Within r2SCAN+rVV10, a short-circuited RhAl(110)/wurtzite ZnO(0001)/RhAl(110) capacitor (film thickness 8 cation planes, CsCl-structured RhAl strained in-plane to match the film, atomically sharp interfaces, single-domain state) (remark: not checked against measurements; the electrode is strained by up to 6.0%) is found to have a strain normal to the interface at the film's mid-thickness, taking bulk with the same in-plane lattice as zero of 0.2 %.

Within r2SCAN+rVV10, the short-circuited MoN/wz-ZnO/MoN heterostructure (Mo-terminated electrodes, all layers (0001)-oriented) (8 cation planes thick, NiAs-type MoN strained to fit the film, single domain) (remark: not checked against measurements; an interface reacted) is found to have a strain normal to the interface at the film's mid-thickness, taking bulk with the same in-plane lattice as zero of 0.1 %.